Calculated properties

| formula | system | method | remark | result |
|---|---|---|---|---|
| single Ni dopant replacing a host atom 2.4 Å under the Al(111) surface | - | rev-vdW-DF2 | - | signed vertical distance of Ni above the clean slab's top atoms -2.47 angstrom; distance of Ni from the ideal lattice position 0.08 angstrom; Ni–Al nearest-neighbour distance 2.69 angstrom; AIM atomic charge q_Ni -0.96 e; maximal displacement magnitude among host atoms 0.10 angstrom |
| SiHCl$_3$ adsorbed on Mo(110)-(2×1)-O with 0.5 ML O in threefold hollows | coverage 0.89 per nm², intact | rev-vdW-DF2 | not checked against measurements; at best metastable, as a reacted form is lower in r2SCAN+rVV10 | electronic adsorption energy ΔE$_{ads}$, exothermic negative -0.45 eV |
| gaseous ReI | name: rhenium monoiodide | r2SCAN-D4//ωB97X-D3(BJ) | a ground state's spin is unsure | septet → quintet electronic energy change ΔE$_{el}$ 0.49 eV |
| gas-phase reaction PH2(OEt) → PH2 + OEt | - | a collision-limit estimate on r2SCAN-D4//PBE0-D3(BJ) | not checked against measurements | upper limit of log10 k∞ (k∞ in s⁻¹) at 200 °C -13.9; upper limit of log10 k∞ (k∞ in s⁻¹) at 300 °C -8.1; upper limit of log10 k∞ (k∞ in s⁻¹) at 400 °C -4.0 |
| an O vacancy near the interface of orthorhombic Hf0.5Zr0.5O2(100) on amorphous SiO2 | 1.8 Å into the orthorhombic Hf0.5Zr0.5O2 from interface 2, at a site bonded to 1 Hf + 2 Zr | HISS | one site in one model; shallow levels aren't counted | equilibrium defect charge state for E$_F$ at the orthorhombic Hf$_{0.5}$Zr$_{0.5}$O$_2$ VBM 2 e; most stable charge state for E$_F$ at the conduction band minimum of orthorhombic Hf$_{0.5}$Zr$_{0.5}$O$_2$ -2 e |
| breakup of the free negative ion GeH$_2$Br$_2$⁻ into GeHBr$_2$ and H⁻ fragments | - | ωB97M-V//ωB97X-D3(BJ) | not checked against measurements | energy change on dissociation at 0 K 3.80 eV |
| an adlayer of CH on Ru/Si-terminated CsCl-type RuSi(110) | 0.97 nm² cell | rev-vdW-DF2 | - | Φ(θ = 12.3 nm⁻²) 3.79 eV; Δq$_{Bader}$ per adsorbate (mean, negative for electron gain) at 12.3 nm⁻² -1.17 e |
| formation of neutral [MnCl(OH)(H$_2$O)$_4$] and H⁺ from the [MnCl(H$_2$O)$_5$]⁺ cation in water | - | PBE0-D3(BJ)/SMD//B3LYP-D4 with 12 explicit outer waters | the same calculation in ωB97M-V/SMD missed its lab check; the method's mean absolute error on like measurements is 2.2 log units | pK_a at 25 °C 7.9 |